Simulation summary

Zn2Ge2SbAs3 [C2], (001) surface by r2SCAN+rVV10 (remark: may be polar) => E_surf 0.9 J/m2
ScSbSe3 [R3m] by r2SCAN+D4 => heat of formation -1.1 eV/atom
TiPt8 [I4/mmm] by r2SCAN+rVV10, for its lowest face => γs 2.26 J/m2, WF 5.48 eV
Ta4Fe4Si7 [I4/mmm] by r2SCAN+rVV10 => net magnetization 0.0 μ_B/atom
Sr3CdO4 [Cmmm] by r2SCAN+rVV10 => heat of formation -2.6 eV/atom
Sr32HfV7N32 [P1] by HSEsol (remark: the magnetic order is undecided) => net magnetization 0.0 μ_B/atom
Hf5BN4 [I4/m] by r2SCAN+rVV10 => degree of elongation of the equilibrium particle shape 1.03, degree of flatness of the equilibrium particle shape 1, Wulff-shape surface energy Σγ_hkl A_hkl/ΣA_hkl 2.09 J/m2, ΔEf (5 nm particle) -1.567 eV/atom, sphericity of the equilibrium crystal shape 0.84
SrPbS2 [R-3m] by r2SCAN meta-GGA => bulk modulus B0 55 GPa
CaNb2O6 [Pbcn], (310) surface by r2SCAN meta-GGA => E_surf 1.1 J/m2
Ti4MoN4 [I4/m], (001) surface by r2SCAN meta-GGA => vacuum work function 3.0 eV
BiGeTe3 [P-31m] by HSE06+D3 => calculated Eg 0.3 eV
Tl3AsSe4 [Pnma] by HSE06 hybrid DFT => calculated Eg^dir 1.39 eV, calculated band gap in the presence of spin-orbit coupling 1.25 eV
NbPtSi [Pnma], (112) surface by r2SCAN meta-GGA (remark: on (112), O next to Nb, H to Pt) => r2SCAN H2O* dissociation barrier 0.48 eV, r2SCAN transition-state energy for H2O dissociation -0.524 eV
Ta5N6 [P6_3/mcm], (0001) surface by DFT (PBEsol) => E_surf 2.5 J/m2
MnFe3Ga2 [Cmmm] by r2SCAN meta-GGA => density 7.83 g cm⁻³, decomposition energy ΔEd (compound minus competing phases) 74 meV per atom, E_coh per atom 3.91 eV/atom, Fermi-level density of states 0.48 per eV per atom
Cs2Mo4O13 [P-1] by r2SCAN+rVV10 => V/N 16 Å^3/atom